DFT results

rev-vdW-DF2 run on Nb₆SbAl (Pm3̄, No. 200) finished: calculated band gap Eg = 0.0 eV
PET-OMAD-S (machine-learned potential) run on InSiP (R3m) finished: elastic stiffness constant C44 = 30.45 GPa, Poisson's ratio (Voigt–Reuss–Hill average) = 0.287, Vickers hardness predicted by an empirical model = 5.247 GPa, speed of sound (longitudinal, polycrystalline) = 5.326 km/s, vt (polycrystal) = 2.911 km/s, ΘD (elastic) = 337.6 K
r²SCAN run on ordered Cd₀.₇₅Zn₀.₂₅Te (R3m, No. 160) finished: lowest q = 0 optical phonon frequency ν_opt (minus sign if imaginary) = 24.75 cm-1
rVV10 run on tin sesquiselenide (C2/m, No. 12) finished: lattice parameter a = 7.111 Å, lattice constant b = 4.110 Å, lattice constant c = 9.603 Å, density = 5.801 g/cm^3, nearest-neighbor distance averaged over all atoms = 2.852 Å, mean nearest-neighbour (NN) distance of selenium for a coordination number of 3 = 2.881 Å
PBEsol run on CdIr₂Ge₂ (I4/mmm, No. 139) finished: DOS near EF (about ±0.2 eV) = 0.284 states/eV per atom, elastic stiffness constant C11 = 186.3 GPa, elastic stiffness constant C12 = 169.2 GPa, elastic stiffness constant C13 = 113.5 GPa, elastic stiffness constant C33 = 239.8 GPa, elastic stiffness constant C44 = -1.65 GPa
r2SCAN+rVV10 run on bismuth bromide (C2/m, No. 12), (001) in-plane biaxial strain of +1%, no out-of-plane cell relaxation finished: nearest-neighbor distance averaged over all atoms = 2.877 Å, minimum first-shell coordination distance d_min of Bi = 2.876 Å, maximum first-shell Bi–neighbour separation r_max = 2.882 Å
r²SCAN run on BaAgGa3 (Fmm2) finished: lattice parameter a = 6.360 Å, lattice constant b = 6.379 Å, lattice constant c = 11.32 Å, density = 6.574 g/cm^3, nearest-neighbor distance averaged over all atoms = 2.834 Å, mean nearest-neighbour (NN) distance of barium for a coordination number of 16 = 3.541 Å
LDA run on WMoIrCo (Pmmm) finished: formation enthalpy = -0.2 eV atom⁻¹
PBEsol run on CdY2ScC (P4/mmm) finished: DOS near EF (about ±0.2 eV) = 0.823 states/eV per atom, GH = 58.71 GPa, E_Hill = 143.0 GPa, elastic stiffness constant C11 = 171.1 GPa, elastic stiffness constant C12 = 30.17 GPa, elastic stiffness constant C13 = 43.64 GPa
PET-OMat-S (machine-learned potential) run on Cd3HgS2Se2 (R3m), +1.12% shear strain between [0001] and [11-20] (remark: without LO-TO splitting) finished: highest phonon wavenumber at q = 0 (without LO–TO splitting) = 262 cm-1
PBEsol run on B19 TiPd finished: DOS near EF (about ±0.2 eV) = 1.178 states/eV per atom, mean magnitude of the group velocity on the Fermi surface = 2.967 10⁵ m/s
DD-r2SCANH run on K₂CuIrH₆ (P3̄m1, No. 164), -0.5% biaxial strain parallel to (0001) finished: calculated band gap Eg = 4.5 eV
r2SCAN+SOC run on LaYTl₂Te₄ (P2/m, No. 10) finished: formation enthalpy = -1.3 eV atom⁻¹
MS-B86bl run on GaAl₃As₂Sb₂ (P3m1, No. 156) finished: formation enthalpy = -0.3 eV atom⁻¹
PBEsol0 run on In4AlN5 (R3m) finished: volume = 14 Å3/atom
PBEsol run on Sr₂N₂H (C2/c, No. 15) finished: volume = 17 Å3/atom